First-principles data

Task: estimate the DFT (PBEsol) result for Zr<sub>2</sub>GaTlO<sub>6</sub> in Amm2.
Answer: lattice constant a 7.986 Å, lattice constant b 5.737 Å, lattice constant c 6.223 Å, density 6.436 g/cm³ and mean distance to the nearest neighbour 2.041 Å

Task: estimate the DFT (PBEsol) result for SnGe in P6<sub>3</sub>mc.
Answer: volume 28.5 Å³ per atom